First-principles data

A two-dimensional crystal of 4H-PbI<sub>2</sub> (N = 3 layers) was studied in PBE+D3(BJ), where its IP equals 6.17 eV.
Within GGA-PBE, a neutral v<sub>Al</sub> center (site 3 of 4) in Al<sub>4</sub>As<sub>3</sub>Bi in P3m1, no. 156 (32-site supercell, all Δμ = 0 relative to the elemental phases) (remark: doubtful: it includes the strain energy of another functional's geometry) is found to have a formation energy of 0.97 eV.
ordered Al<sub>0.5</sub>Ga<sub>0.5</sub>As (100) in P-4m2, no. 115 (14.3-Å-thick slab) was studied in HSE06@PBE, where its IP equals 5.48 eV.
Within GGA-PBEsol, a Si<sub>In</sub> center (site 2 of 2) in ordered In<sub>0.5</sub>Ga<sub>0.25</sub>Al<sub>0.25</sub>N in I-4, no. 82 (1 out of 8) is found to have a unit-cell parameter a of 4.694 Å, a unit-cell edge length c of 9.209 Å, a mean dopant–neighbour distance over the 4 closest atoms of 1.815 Å and a change in average atomic volume of -2.350 %.
Within revPBE, Ag is found to have a Fermi velocity averaged over the Fermi surface of 14.48 10⁵ m/s.
A (010)-oriented surface of MgZn<sub>2</sub>S<sub>3</sub> (magnesium zinc sulfide) in Cm, no. 8 (17.2-Å-thick slab) was studied in DFT-LDA, where its surface formation energy equals 0.68 J/m^2.
Within GGA-PBE, AuTeI (001) in P2<sub>1</sub>/c, no. 14 (7.1-Å-thick slab) is found to have an IP of 5.68 eV.
Hf3Zr3C4N2 in P321 was studied in optB88-vdW (remark: doubtful: it includes the strain energy of another functional's geometry), where its formation energy referenced to the P-6m2 phases of HfZrN<sub>2</sub> and HfZrC<sub>2</sub> equals 10.53 meV/atom.
Within GGA-PBEsol, a (110)-oriented surface of Sc-Hf-Cu compound ScHfCu<sub>2</sub> in P4/mmm, no. 123 (6.8-Å-thick slab) is found to have a mean NN distance of 2.678 Å, a slab thickness d between the centres of the outermost atoms of 4.804 Å and a separation of the closest pair of atoms of 2.623 Å.
A neutral In vacancy (site 1 of 3) in In3GaAl2P6 in P3m1 (36-atom cell, from the pure elements) was studied in MACE-MPA-0 (machine-learned potential), where its formation energy equals 2.79 eV.
A neutral H<sub>i</sub> center in rock-salt YSe in Fm-3m, no. 225 (supercell size: 32 atoms, chemical potential limit: Y-rich) was studied in PET-MAD-S 1.6 (machine-learned potential), where its formation energy equals -0.02 eV.
Within r2SCAN+D3(BJ), the (100) surface of KLaHf2O6 in I-42m (8.5 Å film) is found to have a surface formation energy of 1.50 J/m^2.